## tetragonal ordered CsPbCl1.5Br1.5 [P-4m2]
MACE-MPA-0 (machine-learned potential) results
formation energy: -1.5 eV/atom